{"formula": "(Mg, Hf) co-doped layered hexagonal AlN with 16.7% Mg and 16.7% Hf on the cation sites, layers held flat", "case": "epitaxially strained to the (0001) plane of the wurtzite phase at -1% biaxial strain, single Al₃₂Mg₈Hf₈N₄₈ SQS", "xc": "DFT (LDA)", "remark": "not checked against measurements", "ΔE vs. wurtzite film [meV per formula unit]": 291.3}
{"formula": "(Mg, Ti) co-doped layered hexagonal GaN with 16.7% Mg and 16.7% Ti on the cation sites, layers held flat", "case": "epitaxially strained to the (0001) plane of the wurtzite phase at +2% biaxial strain, single Ga₃₂Mg₈Ti₈N₄₈ SQS", "xc": "r²SCAN+rVV10", "remark": "not checked against measurements", "ΔE vs. wurtzite film [meV per formula unit]": 266.4}